Computed values

cubic Y2O3 in Ia-3, #206, aluminum atom occupying an yttrium lattice site, charge +2, spin 1, on the Y site with 6 O at a mean 2.28 Å, about C2 symmetry, nucleus: Y with 6 O at 2.22 to 2.43 Å, 2.24 Å from the atom with the most spin, mean of 2 alike | PBEsol on HSE06 geometries (remark: the isotropic part lacks core polarization) | A_iso(⁸⁹Y): 3.70 MHz | ⁸⁹Y dipolar hyperfine coupling constant T (A∥ = A_iso + 2T): 0.09 MHz
α-cristobalite SiO2(101) slab with 4.9 single Si–OH groups per square nanometer of surface, reaction O-AlMe(OiPr)* + H2O → O-AlMe(OH)* + iPrOH (co-reactant's ligand exchange; following O-H* + AlMe2(OiPr) → O-AlMe(OiPr)* + CH4; the grafted Al is bonded to one O and one OH of the surface), 1.63 nm² cell | RPBE//r2SCAN+rVV10 (remark: not checked against measurements; includes a rearrangement of the surface) | energy of adsorption of the unreacted species (exothermic taken as negative): -0.69 eV
a 6-layer stack of MoS2 in AbA BcB CaC AbA CaC AbA stacking, sites lettered from the bottom, anions in capitals | r2SCAN+rVV10 (remark: not checked against measurements) | VBM at Γ relative to the vacuum level above: -5.542 eV | projected weight of the highest-energy valence band state on layer 1 from the bottom: 1 % | projected weight of the highest-energy valence band state on layer 2 from the bottom: 7 % | projected weight of the highest-energy valence band state on layer 3 from the bottom: 24 % | projected weight of the highest-energy valence band state on layer 4 from the bottom: 40 % | projected weight of the highest-energy valence band state on layer 5 from the bottom: 24 %
gaseous CoF(CO)2 | ωB97X-D3(BJ) | dipole moment: 3.99 D
wurtzite AlN, pair made of a beryllium atom occupying an aluminum lattice site and a beryllium atom occupying an aluminum lattice site, charge -1, Cs symmetry, local vibrational mode: the only one, in a phonon gap | DFT-r2SCAN (remark: its lab check passed, but had no case like this) | ν_harm: 592 1/cm
In-substituted wurtzite GaN (8.33% cation-site substitution), (0001) film at -1% biaxial strain, one quasi-random Ga44In4N48 cell, lowest unconstrained path found for polarization reversal in 48 formula units | DFT-PBEsol (remark: not checked against measurements) | ferroelectric switching energy barrier: 117.0 meV per formula unit
Mo(C6H6)(CO)3 adsorbed on Mo(110) precovered with 11.4 H per nm², 1.75 nm² cell | r2SCAN+rVV10//rev-vdW-DF2 (remark: the same calculation in rev-vdW-DF2 missed its lab check on clean surfaces; it may split as it lands) | adsorption energy relative to that on the clean surface (positive = destabilized): 0.77 eV
Li_Ir in a-Ir45Ta55, mean over sites | RPBE on r2SCAN geometries (remark: the same calculation in r2SCAN missed its lab check; a learned potential made the glass; only 1 site gave a value; sites were chosen for an easy hop of the host's atom) | Q − Q_self for the vacancy hop, with Ir as the self-diffusing atom (barrier difference less binding): 0.15 eV
gaseous BCl2(hmds), name: (bis(trimethylsilyl)amino)dichloroborane | ωB97M-V//ωB97X-D3(BJ) (remark: the ion is at best metastable) | B(2p) character of the attached electron's orbital at the anion's equilibrium geometry: 46 % | Cl(3p) character of the attached electron's orbital at the anion's equilibrium geometry: 17 % | B(2s) character of the attached electron's orbital at the anion's equilibrium geometry: 12 % | Si(3p) character of the attached electron's orbital at the anion's equilibrium geometry: 4 % | excess-electron MO fraction outside the free atoms' occupied AO shells (optimized anion): 10 % | rms radius of the added electron's orbital at the anion equilibrium geometry: 1.9 Å
monoclinic HfO2, pair made of a titanium atom occupying a hafnium lattice site and the hydrogen interstitial, net spin 0 μB at charge -1 and 1 μB at charge -2, in a metastable form at charge -1 | HISS (remark: one charge is never the lowest (negative U); the pair isn't bound at some charges; the host also self-traps holes; such values missed their lab check) | emission bandwidth at 0 K for hole capture by a center of charge -2: 0.58 eV
Ta-O bond breaking by H2O in the water-solvated TaO(OH)2-OTaO(OH)2 cluster model of Ta2O5, 1 further explicit water, in pure water, hydrolysis | r2SCAN-D4/SMD//B3LYP-D4 (remark: this method missed its lab check; includes the metal's uptake of water; the metal may hold too few waters; forms with a further bridge, which can be much lower, were left out) | ΔG of the reactant complex vs. separated reactants (25 °C): -43.6 kJ mol⁻¹ | free energy of the product complex with respect to the isolated reactants at 25 °C: 10.7 kJ mol⁻¹
HfSiO4 in I41/amd, #141, boron atom occupying a silicon lattice site, net spin 2 μB at charge +1 and 1 μB at charge 0 | HISS (remark: the same atoms are lower as another defect; the carrier changes its orbital on the way; such barriers missed their lab check, and real ones can be far lower) | nonradiative hole capture barrier in the Marcus approximation, charge state 0 before capture: 0.02 eV
gas-phase reaction of CpNi(allyl) with BCl3 to give CpNiCl and BCl2CH2CHCH2 | r2SCAN-D4//ωB97X-D3(BJ) (remark: not checked against measurements) | enthalpy of reaction at 298 K: 28.5 kJ mol⁻¹
vacancy-compensated Zn-doped Hf0.5Zr0.5O2 in the antipolar Pbca structure, 3.12% Zn on cation sites, 1.56% V_O on O sites, clamped to the polar phase's (111) plane at -2% biaxial strain, in its own lowest orientation, one quasi-random Zr16Hf15ZnO63 cell | DFT (LDA) (remark: not checked against measurements) | ΔE vs. polar Pca21 film: -18.8 meV per formula unit
beta-Si3N4, osmium atom occupying a silicon lattice site, charge +2, spin 1, about Cs symmetry, nucleus: Si with 4 N at 1.71 to 1.79 Å, 3.1 Å from the atom with the most spin, mean of 2 alike | PBEsol on HSE06 geometries (remark: the ground state is unsure; the isotropic part lacks core polarization) | isotropic hyperfine interaction with the ²⁹Si nucleus: -8.13 MHz | ²⁹Si anisotropic hyperfine parameter b (with A∥ = a + 2b): -0.97 MHz
one additional O atom incorporated in an amorphous W2C matrix, mean over cells, no tunneling | r2SCAN + harmonic transition-state theory (remark: not checked against measurements; an unconverged hop may be higher; a most stable site has a host atom moved to another place, and a lower one may have been missed; for H in metallic glasses such barriers are mostly above the measured ones; a learned potential made the glass; may be off by several orders of magnitude) | log10 diffusivity (m²/s, 25 °C): -53.6 | log10 diffusivity (m²/s, 100 °C): -44.2 | log10 diffusivity (m²/s, 400 °C): -27.4